First-principles data

the (43-71) twin boundary in hcp Ru by RPBE (remark: not checked against measurements) → work of separation (W<sub>sep</sub>) 4.59 J m⁻²
O_i in a-In-Ga-Zn-O (In:Ga:Zn = 1:1:2), charge 0, as a peroxide ion, with O bonded to Ga at 1.96 Å, Zn at 2.06 Å, and O bonded to Ga at 1.88 Å, Zn at 1.93 Å by DFT (r2SCAN) (remark: a learned potential made the glass; the holes would rather be in the valence band) → d(O–O) 1.479 Å, highest harmonic wavenumber of the defect with the host atoms frozen 872 1/cm, Bader charge averaged over those O atoms -0.70 e
4H-SiC (P63mc), B on C's site next to N on C's site, 4H polytype, charge +1, spin 1/2, on the hexagonal site of C and the quasi-cubic site of C, about C1 symmetry by hybrid DFT (HSE06) → total boron spin population 0.32 electrons, total carbon spin population 0.47 electrons, total nitrogen spin population 0.00 electrons, total silicon spin population 0.20 electrons
wurtzite GaN alloyed with B at 4.17% of the cation sites, stress-free, one quasi-random Ga46B2N48 cell, uniform polarization reversal through the layered hexagonal structure by DFT-PBEsol (remark: not checked against measurements) → energy barrier for polarization reversal 453.5 meV per formula unit, energy offset of the reversed-polarization state from the starting state, without dopant migration 0.0 meV per formula unit
regular Si-Si bond near the Si<sub>4</sub>O<sub>5</sub>N<sub>2</sub>/Si(001) interface, 1.0 Å into the Si from interface 1, total charge +1, reaction: among the atoms of Si-H-Si, a step that breaks Si-H and Si-H and forms Si-Si and O-H by r²SCAN + transition-state theory with a kT/h prefactor (remark: one path at one site in one model; a more direct path may be much lower; not checked against measurements) → log10(k<sub>forward</sub> [s⁻¹]), ZPE included, at 125 °C -11.1, log10(k<sub>forward</sub> [s⁻¹]), ZPE included, at 400 °C -1.1
few-layer MoS<sub>2</sub> (N = 3) with an AbA-BcB-CaC stacking pattern, sites lettered from the bottom, anions in capitals by r²SCAN+rVV10 → fixed lattice constant (a = a<sub>monolayer</sub>) 3.171 Å, electrostatic potential jump from the vacuum below to the vacuum above -110.2 mV, P_2D (out of plane, positive upward) -0.976 pC/m
gas-phase reaction [CdBr2]2 → 2 CdBr2 by ωB97M(2)//PBE0-D3(BJ) (remark: not checked against measurements) → enthalpy of dissociation at 298 K 89.8 kJ mol⁻¹
H⁺ fragment ion production via e⁻ + SnH<sub>3</sub>(SiH<sub>3</sub>) → SnH<sub>2</sub>(SiH<sub>3</sub>) + H⁺ + 2e⁻ in the gas phase by B2GP-PLYP-D3(BJ)//ωB97X-D3(BJ) (remark: not checked against measurements) → thermodynamic threshold (T = 0 K) 16.63 eV
ferroelectric orthorhombic HfO<sub>2</sub>, Br at an interstitial site, in the lowest form on its migration path by hybrid DFT (HSE06) (remark: a rival form or path lies close; not checked against measurements) → minimum eigenvalue of the elastic dipole tensor P(q = +1), electron chemical potential at the VBM (positive for a defect that expands the host) 15.9 eV, median eigenvalue of P<sub>ij</sub> for q = +1 and E<sub>F</sub> = E<sub>v</sub> (positive = lattice expansion) 31.0 eV, largest principal value of the elastic dipole tensor in charge state +1 with the Fermi level at the VBM (positive for lattice expansion) 34.1 eV
coincidence interface of C54 TiSi2(001) with two sheets of graphene, matched at 1:4 surface cells, rotated by 0.1°, graphene strained by -2.8% and -3.4%, with a the shortest axis and c the longest by RPBE+D4 (remark: not checked against measurements; an idealized interface; the partner is strained, as a thick film wouldn't be; a lower structure may exist; its dispersion energy is unsure) → work of cleaving inside the TiSi<sub>2</sub>, leaving its interfacial layer attached 4.19 J m⁻²
wurtzite GaN alloyed with La at 33.3% of the cation sites, (0001) film at -3% biaxial strain, one quasi-random Ga32La16N48 cell by r²SCAN+rVV10 → mass per unit volume 6.443 g/cm³, effective polar phonon frequency normal to the c axis 373 1/cm, effective polar phonon frequency parallel to c 349 1/cm
molybdenum cluster (3 atoms) on SiO<sub>2</sub> (α-cristobalite, (101) surface, 4.9 Si-CH<sub>3</sub> per nm²), lowest form found, unreacted with the surface by rev-vdW-DF2 (remark: the same calculation in r2SCAN+rVV10 missed its lab check; rests on an intact structure that is metastable against reacting with the surface) → E<sub>b</sub> = [n E<sub>adatom</sub>/slab − E<sub>cluster</sub>/slab − (n − 1) E<sub>slab</sub>]/n 2.35 eV, single-atom removal energy, referenced to an isolated adatom on the surface 2.68 eV, energy per atom relative to the bulk metal 4.18 eV, energy released per atom on forming the adsorbed cluster from free gas-phase atoms (positive if exothermic) 2.58 eV
gas-phase reaction SiH<sub>3</sub>N(CH<sub>3</sub>)<sub>2</sub> + Al(C<sub>2</sub>H<sub>5</sub>)<sub>3</sub> → SiH<sub>2</sub>(CH<sub>2</sub>CH<sub>3</sub>)(N(CH<sub>3</sub>)<sub>2</sub>) + AlH(C<sub>2</sub>H<sub>5</sub>)<sub>2</sub> by ωB97X-D3(BJ) → r(Si–H) of the reacting bond in the first reactant 1.49 Å, MBO of the reacting Si–H bond in reactant 1 0.95, Si Hirshfeld charge (first reactant) 0.34 e, length of the reacting Al–C bond in the second reactant 1.96 Å, MBO of the reacting Al–C bond in reactant 2 1.03, q<sub>Hirshfeld</sub>(Al) in reactant 2 0.57 e
pristine TiN(100), MoF6 adsorbed on a full inhibitor layer of ethanol (bound by EtOH → C2H5O* + ½ H2; 6.7 per nm²), less one molecule per cell,, 1.78 nm² cell by optB88-vdW//r²SCAN+rVV10 (remark: not checked against measurements) → adsorption energy of the intact molecule, negative when bound -3.74 eV
hydrogenated amorphous silicon carbonitride (SiCN:H) with 39% H (modelled as Si36N22C28H54), one CO2 molecule by PBE0-D3(BJ) on r²SCAN+rVV10 geometries (remark: not checked against measurements; the glass is a bond-switching model; for the intact gas, which may also react with the glass; in some cells the top is approximate, as no saddle converged) → gas permeation barrier, taken as the maximum insertion energy along the easiest path through the glass with respect to the free gas (median of 5 supercells) 0.22 eV, energy barrier for diffusion along the easiest path through the glass (highest point minus lowest-energy site, median of 5 supercells) 0.59 eV
gas-phase dissociation GeMe(vinyl)⁻ → GeMe + C2H3⁻ by ωB97M-V//ωB97X-D3(BJ) (remark: not checked against measurements) → E<sub>diss</sub> at 0 K 3.18 eV
the gas-phase abstraction HfCl4 + SiH3 → HfCl3 + SiH3Cl by transition-state theory with Eckart tunneling on ωB97M-V//ωB97X-D3(BJ) (remark: not checked against measurements; strong spin-orbit coupling is left out) → log10 P<sub>rxn</sub> (per collision, T = 100 °C, high-pressure limit) -6.8, log10 P<sub>rxn</sub> (per collision, T = 200 °C, high-pressure limit) -6.2, log10 P<sub>rxn</sub> (per collision, T = 300 °C, high-pressure limit) -5.8, log10 P<sub>rxn</sub> (per collision, T = 400 °C, high-pressure limit) -5.5
aqueous cleavage of the Si-O bond of Si(OH)3-OAl(OH)3⁻ (a cluster model of a silicate of Al) by HF with H3O⁺, 3 further explicit waters, etchant at 1 mol/L, its parts already together, associative path by ωB97M-V/SMD//B3LYP-D4 (remark: this method missed its lab check; includes the metal's uptake of water; the metal may hold too few waters; forms with a further bridge, which can be much lower, were left out) → electronic energy of the reactant complex relative to the isolated reactants -118.1 kJ mol⁻¹, electronic energy change from the separated reactants to the first transition state (forming the Si-F bond) -82.7 kJ mol⁻¹, electronic energy ΔE of the first intermediate (an adduct) with the separated reactants as zero -89.3 kJ mol⁻¹, electronic energy of TS2 (2 H transfers) relative to the separated reactants -85.0 kJ mol⁻¹, electronic energy of the second intermediate (adduct) relative to the isolated reactants -116.1 kJ mol⁻¹, E<sub>elec</sub>(TS3, H transfer) − ΣE_elec(isolated reactants) -67.1 kJ mol⁻¹
gaseous acac, name: the neutral radical of the acetylacetonato ligand by ωB97M-V without VV10//ωB97X-D3(BJ) → permanent electric dipole moment 2.44 D
N-decorated O vacancy near the interface of amorphous HfO<sub>2</sub> on amorphous InGa<sub>3</sub>Zn<sub>2</sub>O<sub>8</sub>, 0.1 Å into the amorphous HfO2 from interface 2 by HISS (remark: one site in one model; includes a wider rearrangement of the stack; not checked against measurements) → binding energy E<sub>b</sub> referenced to an isolated N atom, positive for a bound state, with the defect charge unchanged at +1 4.22 eV
substitutional defect Ga_S in an unsupported 2H-WS<sub>2</sub> sheet one monolayer thick by dielectric-dependent range-separated hybrid r²SCAN → thermodynamically stable charge state with the Fermi level at mid-gap 0.00 e, highest stable charge state 1 e, most negative thermodynamically stable charge -1 e
gas-phase reaction Hf(NHtBu)4 → Hf(NH2)(NHtBu)3 + Me2C=CH2 by PBE0-D3(BJ) (remark: not checked against measurements) → 298 K reaction enthalpy 72.7 kJ mol⁻¹, molar reaction entropy Δ_rS_m at 298 K and 1 bar 211 J/(mol K)
PF3 adsorbed on Rh(111) by optB88-vdW//rev-vdW-DF2 (remark: the same calculation in rev-vdW-DF2 missed its lab check on binding energies) → G<sub>ads</sub> (harmonic), 10 Pa, 200 °C -0.53 eV, G<sub>ads</sub> (harmonic), 10 Pa, 300 °C -0.28 eV, G<sub>ads</sub> (harmonic), 10 Pa, 400 °C -0.04 eV
an isolated pair of neutral Mg and Ni atoms, lowest electronic state found, relative to the separate atoms by scalar-relativistic CCSD(T) (remark: not checked against measurements) → potential energy of interaction with the atoms 1 Å apart 51.60 eV, potential energy of interaction with the atoms 1.1 Å apart 31.83 eV, potential energy of interaction with the atoms 1.3 Å apart 12.63 eV, potential energy of interaction with the atoms 1.4 Å apart 8.121 eV, potential energy of interaction with the atoms 1.5 Å apart 5.217 eV, potential energy of interaction with the atoms 1.6 Å apart 3.294 eV